First-principles data

triclinic CsPH2Cl8 (P-1) was studied in r2SCAN+rVV10, where its mean Bader charge (Cs) equals 0.88 e, its mean Bader charge (P) equals 2.10 e, its mean Bader charge (H) equals 0.37 e and its mean Bader charge (Cl) equals -0.47 e. Within r2SCAN+U, tetragonal potassium manganese vanadium oxide (K2MnV2O7) (P-42_1m) is found to have a mean Bader charge (K) of 0.88 e, a mean Bader charge (Mn) of 1.56 e, a mean Bader charge (V) of 2.26 e and a mean Bader charge (O) of -1.12 e. monoclinic C10H6Cu3N16O4 (P2_1/c) was studied in r2SCAN+rVV10, where its mean Bader charge (Cu) equals 1.13 e, its mean Bader charge (C) equals 0.83 e, its mean Bader charge (O) equals -1.23 e, its mean Bader charge (N) equals -0.48 e and its mean Bader charge (H) equals 0.16 e. monoclinic rubidium sodium uranium iodide (Rb2NaUI6) (P2_1/c) was studied in r2SCAN+U, where its mean Bader charge (Rb) equals 0.85 e, its mean Bader charge (Na) equals 0.87 e, its mean Bader charge (U) equals 1.89 e and its mean Bader charge (I) equals -0.74 e.